Relaxed structures from a DFT study of the gas-phase silylation VCl4 + SiH2Cl2 → V(SiHCl2)Cl3 + HCl

They can include metastable forms and fragments. Learned potentials proposed many of the starting structures.

A free molecule (5 Cl, 1 H, 1 Si and 1 V atoms, doublet), relaxed in ωB97X-D3(BJ):
8
pbc="F F F"
V 0.238 0.978 -0.975
Cl 0.526 -0.45 -2.537
Cl -1.773 1.694 -0.935
Cl 1.812 1.824 0.151
Cl -0.708 0.165 2.438
Si -0.216 -0.733 0.677
H -1.331 -1.602 0.255
Cl 1.452 -1.876 0.926
